Simulation summary

When Pb3ZnSSe3 (#38) is calculated with PET-OMAD-S (machine-learned potential), the formation energy from the elements is -0.48 eV/atom.
We ran PBEsol on fluorite-type PtSn2 (#225) and found that its electronic DOS in a window of about ±0.4 eV centered on the Fermi energy is 0.367 states/eV per atom.
When Ta2Ti (#194) is calculated with PBEsol, the cell volume per atom is 17.3 Å3/atom.
When BeZnCd4Te6 (#8) is calculated with PBEsol, the orientationally averaged effective hole mass (harmonic average) is 0.226 m₀ and the E_mix (ref. BeCd2Te3 and ZnCd2Te3, both Cmc21) is 1.953 meV per atom.
When SrAuAs (#194) is calculated with HSE06, the calculated HOMO-LUMO gap is 0.040 eV.
When Hf6ZnSn2 (#189) is calculated with HISS, the electronic DOS in a window of about ±0.2 eV centered on the Fermi energy is 0.542 states/eV per atom.
We ran HSE06 on the (010) face of ordered Ga0.5Al0.5As0.5Sb0.5 (#26) (21.6 Å thick film) and found that its calculated lowest direct bandgap is 0.889 eV.
When CaSn2Br6 (C2/m) is calculated with rVV10, the electron effective mass m* is 0.49 m₀.